r2SCAN+rVV10 predicts that Sc3Cu4 (I4/mmm) has a net spin moment of 0.15 μ_B/atom. DFT-PBEsol predicts that BaO6RhSc (P-31c) (under biaxial strain of -1% in the (0001) plane) has a net spin moment of 0.08 μ_B/atom. DFT-HSE06 gives Li2MoF6 (P312) (-1.5% biaxial strain in the (0001) plane, other dimensions held) a net spin moment of 0.22 μ_B/atom. rev-vdW-DF2 predicts that KOsOCl4 (C2/m) (+1.6% uniaxial strain along [010], other dimensions held) has a net spin moment of 0.13 μ_B/atom. AM05 gives Sr2MnGe2OS6 (P-421m) (spins alternating (100) planes) a net spin moment of 0.00 μ_B/atom. DFT-r2SCAN predicts that Ba2MnSe4 (Fmmm) (remark: not the ground state) has a net spin moment of 0.00 μ_B/atom. WC gives Co2Ta (Fd-3m) (ferromagnetically ordered) a net spin moment of 0.21 μ_B/atom. DFT-HSE06 predicts that Ag3MnSe4 (I-42m) (ferromagnetically ordered) has a net spin moment of 0.25 μ_B/atom. HSE06+D3(BJ) predicts that VF4 (P21/c) (spins alternating (001) planes) has a net spin moment of 0.00 μ_B/atom. DFT-HSE06 predicts that CrO4Zn2 (C2/c) has a net spin moment of 0.29 μ_B/atom. rVV10 gives MnCoCd2 (P4/mmm) a net spin moment of 1.23 μ_B/atom. rev-vdW-DF2 gives MnTe2 (R-3m) a net spin moment of 0.93 μ_B/atom. DFT-r2SCAN predicts that AsCuFeO6Sb (R3) has a net spin moment of 0.30 μ_B/atom. vdW-DF2 gives CrPdPtRh (P4mm) (under biaxial strain of +3% in the (100) plane) a net spin moment of 0.00 μ_B/atom. DFT-HSE06 predicts that MgMnSe2 (P-4m2) (under an applied pressure of 6 GPa) has a net spin moment of 1.25 μ_B/atom. TPSSh gives As2Br3Fe2N3 (P1) (in the unit cell of Fe2P2N3Br3) a net spin moment of 0.00 μ_B/atom.